Formula & Space group & Case & Functional & Remark & Result \\
\hline
bare AlN(10$\bar{1}$0) following fluorine adsorption, 19.4 × 10¹⁴ cm⁻² F added & - & 0.93 nm² slab cell & HSE06//r2SCAN+rVV10 & a rebuilt layer, which a real surface needn't reach & shift of the vacuum level from the unmodified surface (against the potential deep in the slab) 2.42 eV \\
amorphous mixed oxide of indium, gallium and zinc in the atomic proportions 10:1:1 & - & O atom (bonded to 2 In, 1 Ga and 1 Zn; 3.53 Å from the defect) at interstitial H (charge +1; as a hydroxyl; nearest metals Ga at 2.4 Å, In at 2.6 Å, In at 2.9 Å, In at 3.1 Å and In at 3.3 Å) & r2SCAN & such values missed their lab check; a learned potential made the glass; includes a lasting rearrangement of the glass & quadrupole coupling C_Q of ¹⁷O 2.58 MHz; field-gradient asymmetry η 0.28 \\
quartz (SiO$_2$) & P3$_2$21 & $\mathrm{F_{O}}$–$\mathrm{B_{Si}}$ complex, charge -1, spin 1/2, about C1 symmetry, nucleus: O with 2 Si at 1.60 to 1.65 Å, 1.65 Å from the atom with the most spin, the lower in isotropic coupling's size of 2 such & HSE06 & this charge is never the stable one & net p spin on the atom (in its PAW sphere) 0.026 electrons \\
α-Al$_2$O$_3$ (0001) (hydroxylated, bridging OH: 15.3 nm⁻²) & - & B atom (in BCl2; bonded to 2 Cl, and to O of the surface) of the adsorbed product of the step O-H* + BCl3 → O-BCl2* + HCl, surface coverage 0.73 nm⁻² & PBEsol ΔSCF on r2SCAN+rVV10 geometries & not checked against measurements; the product may have lower forms; less sure, as electrons probably drifted into a level that the hole pulls down & core-level B 1s binding-energy shift (relative to B bonded to 3 Cl in gaseous BCl3) -2.47 eV \\
bare β-Si3N4(0001) & - & etch step CH3Cl(g) → CH3 (on 1 N) + Cl (on 1 Si) (CH3Cl breaking its C-Cl bond), 1.50 nm² cell & rev-vdW-DF2//r2SCAN+rVV10 & not checked against measurements; the surface is metastable, as it has a lower form & activation barrier (from the adsorbed state) 0.90 eV; transition-state energy (relative to the separated reactants) -0.12 eV; reverse barrier 2.43 eV \\
4-atom W cluster on the Pt(111) surface & - & non-reacted adsorption configuration & PBEsol & the same calculation in r2SCAN+rVV10 missed its lab check & energy of the heaped or upright form less the flat-lying form 1.07 eV \\
polar Pca2₁ ZrO$_2$ with cation-site fractions of 3.12% Ga and 3.12% Ta & - & σ = 0, Zr$_{30}$GaTaO$_{64}$ SQS (one configuration), homogeneous P reversal through P4_2/nmc & r2SCAN+rVV10 & - & mean travel of the anions relative to the cations 0.549 Å; effective charge of an anion over its travel -1.97 e \\
W in place of one Ni atom 3.8 Å below the Si-terminated NiSi2(111) surface & - & - & BEEF-vdW on rescaled rev-vdW-DF2 geometries & the same calculation in rev-vdW-DF2 missed its lab check on pure metals & substitution energy (W taken from solid W, Ni returned to ferromagnetic solid Ni) 2.25 eV \\